Compound  Symmetry  Theory  Shear modulus of elasticity [GPa]  Young's modulus of elasticity [GPa]  measured
InHf2AsTe2  P-3m1  r2SCAN+rVV10  26  67.2  -
graphite (C)  P63/mmc  r2SCAN+D4  119  287  shear modulus 9.7 GPa (graphite, polycrystal, 298 K, isotropic graphite, extrapolated to zero porosity), Young's modulus 980 GPa (graphite, single crystal, whisker, along whisker axis)
NaZr3Se6  P-31m  r²SCAN  18  44  -
AcPaC2  R-3m  r²SCAN  45  120  -
InGeAsS  P63mc  r2SCAN+rVV10  21  52  -
KNaNi2Rh2AlSi3  P4mm  r2SCAN+rVV10  30  74  -
CuSeO4 (copper(II) selenate)  P-1  r²SCAN  25  62  -
SmNi4P2  Pnnm  LDA  90  233  -
BaIrSi  P4/nmm  GGA-PBEsol  23  56  -
AuBiSb  P2_13  r²SCAN  22.3  61  -
NiPtAl2  Fm-3m  r²SCAN  55  150  -
Ta4Au4C3  R-3m  r²SCAN  96  250  -
Nb6Hg2Ga2C3  P-3m1  r2SCAN+rVV10  85  218  -
Au2Ti4N3  P-3m1  r²SCAN  85  225  -
Mg2SnSiAs4  I-4  r2SCAN+rVV10  28  73  -
Cs2Ca4SiAs2  I4/mmm  r²SCAN  15  38  -